Simulation summary

[transition-state theory on optB88-vdW//r2SCAN+rVV10] amorphous Si3N4 with 4.3 NH2 and 4.3 NH per nm², reaction NH2* + MeSH → SMe* + NH3 (MeSH = methanethiol), 1.16 nm² cell, gas at 10 Pa (remark: r2SCAN+rVV10 missed its lab check on sticking probabilities; its edge-sharing tetrahedra may be unusually reactive; one patch of a glass that a learned potential made; the slab has a lower form): log10 of the net turnover frequency in s⁻¹ at 150 °C, neglecting competing reactions = -6.6, log10 of the net turnover frequency in s⁻¹ at 250 °C, neglecting competing reactions = -5.3, log10 of the net turnover frequency in s⁻¹ at 350 °C, neglecting competing reactions = -4.4, log10 of the net turnover frequency in s⁻¹ at 450 °C, neglecting competing reactions = -3.8
[HISS] interstitial O near the interface of amorphous SiO2 on amorphous InGaZnO4, 2.9 Å into the amorphous InGaZnO4 from interface 2, bonded to 2 O + 1 Zn at charge +2, bonded to 1 In + 1 Si + 2 Zn at charge -2, Fermi level at the VBM of amorphous InGaZnO4, against O2 molecules (remark: one site in one model; includes a wider rearrangement of the stack; not converged with the cell's size; an unsure charge correction; its depth differs with its charge; not checked against measurements): defect formation energy in charge state -2 = 5.61 eV
[rev-vdW-DF2] α-cristobalite SiO2(101) surface with 4.9 single silanol groups per nm², band of the O-H stretch of weakly hydrogen-bonded OH bonded to Si (2 modes per cell) at the reacting site before the step O-H* + HfBr4 → O-HfBr3* + HBr, supercell cross-section 1.6 nm²: ⟨d⟩ of the stretching bonds = 0.981 Å
[PBE0-D3(BJ)] gas-phase reaction Ga(OEt) → GaH + MeCHO: magnitude of the imaginary vibrational frequency at the first-order saddle point = 91 cm⁻¹, transition-state C-H bond length (bond being broken) = 2.946 Å, transition-state Ga-O bond length (bond being broken) = 2.477 Å, d(Ga-H) of the forming bond in the transition state = 1.698 Å
[PBEsol] zinc-blende GeSi (F-43m), interstitial Na, ordered model, charge +1: diagonal element of the isotropic on-site force-constant matrix of Na = 7.2 eV/Å²
[BEEF-vdW on rescaled rev-vdW-DF2 geometries] S substituting for one Mo atom at a depth of 1.4 Å in Mo(100), sulfur relaxes away from the ideal site (remark: the same calculation in rev-vdW-DF2 missed its lab check on pure metals; metastable, as a structure with a displaced host atom lies over 1 eV lower): reaction energy for substituting S for Mo, consuming H2S(g) and releasing H2(g) and Mo(s) = 0.83 eV, ΔE_seg (this site minus the equivalent site at 4.6 Å depth) = -1.01 eV
[rev-vdW-DF2] dissociation of Al(Me-amd)Cl* into Al(Me-amd)* and Cl* on Al/Sc-terminated Al3Sc(111), Me-amd: N,N'-dimethylacetamidinate (remark: this method missed its lab check): activation barrier relative to the adsorbed reactant = 0.32 eV
[PBEsol] a 4-atom Zn cluster on bare monoclinic HfO2(-111), unreacted with the surface (remark: the same calculation in r2SCAN+rVV10 missed its lab check): energy of the heaped or upright form less the flat-lying form = -0.07 eV
[r2SCAN+rVV10] clean Cu(111), reaction AlMe3 → C3H8Al* + H* (by C-H scission; AlMe3 = trimethylaluminium) at a full inhibitor layer of acetic acid (bound by AcOH → C2H3O2* + ½ H2; 6.7 per nm²), less one molecule per cell,, simulation cell cross-section 1.48 nm² (remark: the inhibitors move aside, over an unknown barrier): C–H distance between the reacting atoms in the transition state = 1.81 Å, H–Cu distance between the reacting atoms in the transition state = 1.59 Å, C–Cu distance between the reacting atoms in the transition state = 2.06 Å
[ωB97X-D3(BJ)] homogeneous gas reaction Al(CH3)2Cl + Cl → Al(CH2)(CH3)Cl + HCl (abstraction by Cl): Hirshfeld stockholder charge on the first product's aluminum atom = 0.55 e, length of the newly formed Cl–H bond in the second product = 1.28 Å, MBO of the newly formed Cl–H bond in product 2 = 0.99, Hirshfeld atomic charge of Cl in the second reaction product = -0.13 e
[LAK on r2SCAN geometries] amorphous Ga2O3, O atom (bonded to 3 Ga; 3.18 Å from the defect) at interstitial H (charge +1; as a hydroxyl; nearest metals Ga at 2.4 Å, Ga at 2.6 Å, Ga at 2.6 Å, Ga at 3.1 Å and Ga at 3.4 Å) (remark: such values missed their lab check; a learned potential made the glass; includes a lasting rearrangement of the glass): oxygen-17 quadrupolar coupling C_Q = 4.84 MHz
[r2SCAN] amorphous oxide with a metal composition of In:Ga:Zn = 4:1:1, In atom (bonded to 5 O; 3.53 Å from the defect) at interstitial H (charge -1; as a hydroxyl; nearest metals In at 2.6 Å, In at 2.6 Å, Zn at 2.7 Å, In at 2.8 Å and In at 2.8 Å) (remark: not checked against measurements; a learned potential made the glass; metals trap two of the electrons, and in HSE06 such forms are almost never as stable as charge +1; without the cell's charged background, about 0.2 eV higher per unit of positive charge; with the core hole its sign may differ): initial-state In 1s core-level binding energy shift relative to the In average in the defect-free film = -0.18 eV, defect-induced initial-state shift in the In 1s binding energy of the same atom = 0.03 eV